Simulation summary

| Crystal | Symmetry | Functional | Volume [Å³/atom] |
|---|---|---|---|
| CaNiIn2O5 | Pbam, No. 55 | r²SCAN+U | 12 |
| AgCuPtS2 | Pmm2, No. 25 | r²SCAN+rVV10 | 18 |